Crystal, Symmetry, Theory, Enthalpy of formation [eV per atom]
TaFeAs, F-43m, r²SCAN, -0.4